First-principles data

hydroxylated low-cristobalite SiO2(101) with 4.9 non-geminal silanols per nm², etch step (*O)3Si(OH) + HF(g) → (*O)2SiF(OH) + *OH (HF breaking the Si-O back bond), surface area of 1.63 nm² per cell by ωB97M-V//r²SCAN+rVV10 (remark: not checked against measurements) => energy of adsorption before the reaction step (negative if bound) -0.63 eV, product energy with respect to the separated reactants 0.15 eV, energy change of reaction from isolated reactants to product, best site found -0.41 eV
antiparallel-stacked SnSe2 bilayer (interlayer sliding, AbC AcB → AbC BaC), compressive normal stress of 8 GPa across the layers, letters run bottom to top, capital letters denote anions by optB86b-vdW (remark: the same calculation in r2SCAN+rVV10 missed its lab check; sensitive to the choice of valence shells) => width of a shear domain wall in the Frenkel–Kontorova model 1.52 nm
charge-compensated Sc-doped tetragonal HfO2 (P42/nmc) with Sc on 12.5% of cation sites and vacancies on 3.12% of O sites, epitaxial constraint: polar phase (111), biaxial strain -2%, orientation of lowest energy for this phase, 1 SQS, Hf28Sc4O62 by r²SCAN+rVV10 (remark: the tetragonal cell is distorted, and is tetragonal only on average) => average Born effective charge of Sc 3.89 e, average Born effective charge of Hf 5.19 e, average Born effective charge of O -2.60 e
a-In–Ga–Zn–O with cation ratio In:Ga:Zn = 2:2:1, O atom (bonded to 2 In and 2 Ga; 3.40 Å from the defect) at interstitial H (charge +1; as a hydroxyl; nearest metals Zn at 2.3 Å, Zn at 2.5 Å, In at 2.7 Å, Ga at 2.9 Å and Ga at 3.0 Å) by r2SCAN meta-GGA (remark: such values missed their lab check; a learned potential made the glass; includes a lasting rearrangement of the glass) => ¹⁷O quadrupole coupling constant (C_Q) -2.17 MHz, electric field gradient asymmetry parameter 0.37
gas-phase reaction Hf(CH3)2Cp2 + Si(OH)(OSiH3)3 → Hf(OSi(OSiH3)3)(CH3)Cp2 + CH4, second reactant: a molecular model of a lone silanol; surface modeled: silica by transition-state theory with Eckart tunneling on ωB97M-V//ωB97X-D3(BJ) (remark: not checked against measurements; overstated, as the saddle lies below the reactants) => log₁₀ reaction probability per collision (100 °C, high-pressure limit) -9.3, log₁₀ reaction probability per collision (200 °C, high-pressure limit) -9.2, log₁₀ reaction probability per collision (300 °C, high-pressure limit) -9.1, log₁₀ reaction probability per collision (400 °C, high-pressure limit) -9.1
gaseous AlMe2(iPr), name: isopropyldimethylaluminium by PBE0-D3(BJ)//ωB97X-D3(BJ) (remark: not checked against measurements; the ion is at best metastable) => electron affinity (adiabatic) 0.12 eV, VDE of the anion 0.81 eV
CH3C(CH2)N(ads) → CH3C(CH)N(ads) + H(ads) on hexagonal MoSi2(10-11) (Si termination) by rev-vdW-DF2 (remark: this method missed its lab check) => barrier height from the adsorbed reactant to the transition state 0.91 eV
NaTl-type LiCd in Fd-3m, r2SCAN structure by DFT (PBEsol) => product of bulk resistivity and electron mean free path, ρ₀λ, for constant mean free path 10.2 ×10⁻¹⁶ Ω m²
otherwise H-saturated Si(111) surface, band of the bend of SiH bonded to three Si (6 modes per cell) at the reacting site after the step SiH2Cl2(g) → SiHCl2* + H* (at two neighbouring top atoms (bare Si and bare Si)), in-plane cell area of 1.2 nm² by r²SCAN+rVV10 (remark: the product may have lower forms) => lowest harmonic frequency in the band 615 1/cm, harmonic frequency ω of the band's highest-frequency mode 647 1/cm
a-In–Ga–Zn–O with cation ratio In:Ga:Zn = 4:2:3, Ga atom (bonded to 4 O; 3.25 Å from the defect) at interstitial H (charge +1; as a hydroxyl; nearest metals Zn at 2.4 Å, Zn at 2.5 Å, Ga at 2.6 Å, In at 2.7 Å and In at 2.8 Å) by HSE06 on r²SCAN geometries (remark: such values missed their lab check; a learned potential made the glass; the sign means little, as η is near 1) => ⁷¹Ga quadrupole coupling constant (C_Q) -23.7 MHz
wurtzite AlN with O on 6.25% of the anion sites and compensating vacancies on 2.08% of the cation sites, (0001) film at +1% biaxial strain, Al47N45O3 cell, single domain by r²SCAN+rVV10 => clamped-ion piezoelectric constant e33 -0.37 C/m², e33, ionic part 2.03 C/m², frozen-ion elastic constant C33 440 GPa
the gas-phase dissociative ionization e⁻ + IrOI2 → IrI2 + O⁺ + 2 e⁻ by r²SCAN-D4//ωB97X-D3(BJ) (remark: not checked against measurements) => thermodynamic threshold energy at 0 K 18.45 eV